With HSE06 hybrid DFT, we obtain for tetragonal Cs₂HgF₄ (I4/mmm) a mean atomic volume of 22.9 Å^3/atom.